Simulation summary

At the HSE06 on r2SCAN geometries level, an O atom (bonded to 3 In and 1 Zn at 1.93 to 2.27 Å) in a-In–Ga–Zn–O with cation ratio In:Ga:Zn = 3:2:1 (pristine structure from quench run 2) (remark: such values missed their lab check; a learned potential made the glass) shows a nuclear quadrupole coupling constant C_Q of ¹⁷O of -1.67 MHz.
At the rev-vdW-DF2//r2SCAN+rVV10 level, the etch step (*O)SiF3 + CF4(g) → *OCF3 + SiF4(g) (CF4 breaking the last Si-O back bond; once the site has reacted with 2 HF) on amorphous SiO2 with 4.1 OH per nm² (at the Si that starts bonded to F at 1.56, F at 1.57, F at 1.57 and O at 1.60 Å, whose 1.60 Å bond breaks, 1.45 nm² cell) (remark: r2SCAN+rVV10 missed its lab check on barriers; one patch of a glass that a learned potential made; one site of one small amorphous model; the surface is metastable, as it has a lower form) shows an E(TS) − E(adsorbed reactants) of 2.67 eV, a transition-state energy relative to the separated reactants of 2.46 eV, a ΔE‡_rev (adsorbed products → TS) of 2.59 eV and a largest forward energy span between any two states of the reaction profile, including desorption of 2.67 eV.
At the r2SCAN+rVV10 level, an unsupported 6-cation-layer HfO$_2$ (110) slab cleaved from the tetragonal P42/nmc phase (orientation given for a 3.6 × 3.6 × 5.2 Å bulk cell, top and bottom each with 1 × (O exchanged for 2 Cl) per 26 Å²) (remark: not checked against measurements; the film left that phase as it relaxed, and what it became depends on the search) shows an average cation Bader charge in cation layer 1 from the surface (averaged over both surfaces) of 2.54 e, an average cation Bader charge in cation layer 2 from the surface (averaged over both surfaces) of 2.65 e and an average cation Bader charge in cation layer 3 from the surface (averaged over both surfaces) of 2.65 e.
According to LAK on r2SCAN geometries, an O atom (of a hydroxyl; neighbours In at 2.13 Å (which has 5 O), In at 2.19 Å (6 O); H at 0.987 Å; 0.99 Å from the defect) at interstitial H (charge +1; as a hydroxyl; nearest metals In at 2.6 Å, In at 2.6 Å, In at 2.9 Å, Ga at 3.1 Å and In at 3.1 Å) in a-InGaZnO$_4$ at a low density of 5.24 g/cm³ (remark: such values missed their lab check; a learned potential made the glass) has a nuclear quadrupole coupling constant C_Q of ¹⁷O of 6.39 MHz and an EFG tensor asymmetry of 0.69.